Calculated properties

Within RPBE, diffusion of the interstitial O along the (112)[1-10] symmetric tilt grain boundary in θ-CuAl2 (remark: not checked against measurements) is found to have a point-defect segregation energy from bulk CuAl2 (negative if exothermic) of -0.23 eV.